Computed values

PBE+D3(BJ) run on BiSbTe3 [C2/m] finished: volume = 32 Å³/atom
DFT (PBEsol) run on rock-salt gadolinium nitride(001) surface, 9.8 Å film finished: magnetic moment = 3.5 μB/atom
PBE+D3(BJ) run on WNbS2Se2 [Pm], nanosheet, 2 layers finished: cleavage energy = 0.6 J/m2
DFT (r2SCAN) run on In2Ga2AsSc3N8 [Pm] finished: density of states within about 0.4 eV of the Fermi level = 0.040 states/eV per atom
DFT (PBE) run on ordered Sr0.5Ca0.5Cd2Sb2 [C2/m] finished: density of states within about 0.4 eV of the Fermi level = 0.048 states/eV per atom
PET-MAD-S 1.6 (machine-learned potential) run on ordered Sc0.5In0.5N(010) surface [C2/m], 4.9 Å film finished: surface energy = 2.6 J/m2
GFN1-xTB (tight binding) run on ordered Si0.5Ge0.5 [P3m1], germanium-site carbon (next to 3 Ge and 1 Si), 1 in 27 finished: calculated widest gap near the Fermi level = 0.302 eV, calculated gap between filled and empty levels = 0.302 eV [measured: Si0.5Ge0.5 (alloy, amorphous): optical gap 1.45 eV (film, hydrogenated a-Si,Ge:H, about 50 at.% Ge, glow discharge, Tauc plot)]
r2SCAN+D3(BJ) run on Au [Fm-3m] finished: density of states within about 0.4 eV of the Fermi level = 0.293 states/eV per atom
DFT (PBE) run on ZnMn(110) surface [Pm-3m], 6.2 Å film finished: magnetic moment = 1.7 μB/atom
DFT (PBEsol) run on In4Ga2SeS5, sheet (remark: doubtful) finished: ionization potential = 6.1 eV
DFT (PBEsol) run on HgCd2S3 [P3m1] finished: bulk modulus = 61 GPa
DFT (r2SCAN) run on HgPt3(111) surface [Pm-3m], 9.2 Å film finished: calculated band gap = 0.0 eV
DFT (PBEsol) run on GaIn3AsN3 [Pm] finished: mean distance from N to its 4 nearest neighbours = 2.156 Å, mean distance from As to its 4 nearest neighbours = 2.514 Å
DFT (r2SCAN) run on MnP-type platinum monogermanide(001) surface [Pnma], 6.1 Å film finished: work function = 4.8 eV
vdW-DF-cx run on CsSb2S4 [P-1], neutral missing cesium atom, 28-atom cell finished: net spin moment of the cell = 1 μB, largest spin moment on one atom = 0.448 μB
MACE-MPA-0 (machine-learned potential) run on R-niobium pentoxide(100) surface, 12.9 Å film finished: surface energy = 0.7 J/m2